{"formula": "ScInN2", "sg": "P-4m2", "case": "neutral Sc vacancy, 32-atom cell", "xc": "DFT (r2SCAN)", "mean outward shift of the defect site's first shell of neighbours [Å]": 0.273, "largest shift of a host atom [Å]": 0.277}
{"formula": "AsIn3NSb", "sg": "Cm", "case": "neutral v(N), 36-atom supercell", "xc": "DFT (r2SCAN)", "mean outward shift of the defect site's first shell of neighbours [Å]": -0.079, "largest shift of a host atom [Å]": 0.414}
{"formula": "CaGeIr2Si", "sg": "P4/nmm", "case": "neutral v(Ca), 30-atom supercell", "xc": "DFT (r2SCAN)", "mean outward shift of the defect site's first shell of neighbours [Å]": -0.019, "largest shift of a host atom [Å]": 0.048}
{"formula": "BiIn2Mg", "sg": "P4/mmm", "case": "neutral v(Bi), 32-atom supercell", "xc": "DFT (r2SCAN)", "mean outward shift of the defect site's first shell of neighbours [Å]": -0.126, "largest shift of a host atom [Å]": 0.213}
{"formula": "AlPd9Zr2", "sg": "P4/mmm", "case": "neutral Al(Pd) (site 3 of 4), 24-atom supercell", "xc": "DFT (r2SCAN)", "remark": "doubtful: the cell, or its vacuum, may be too small for this result", "mean outward shift of the defect site's first shell of neighbours [Å]": -0.031, "largest shift of a host atom [Å]": 0.062}
{"formula": "ordered ZnS0.5Se0.5", "sg": "P1", "case": "neutral Se(S) (site 2 of 3), 36-atom supercell", "xc": "DFT (r2SCAN)", "mean outward shift of the defect site's first shell of neighbours [Å]": 0.087, "largest shift of a host atom [Å]": 0.093}
{"formula": "CuAlTiS4", "sg": "Imma", "case": "neutral S vacancy (next to 1 Al, 1 Cu and 2 Ti), 28-atom cell", "xc": "DFT (r2SCAN)", "mean outward shift of the defect site's first shell of neighbours [Å]": 0.411, "largest shift of a host atom [Å]": 0.612}
{"formula": "CaScSb", "sg": "I4/mmm", "case": "neutral Sb-on-Ca antisite, 30-atom cell", "xc": "DFT (PBEsol)", "mean outward shift of the defect site's first shell of neighbours [Å]": 0.075, "largest shift of a host atom [Å]": 0.183}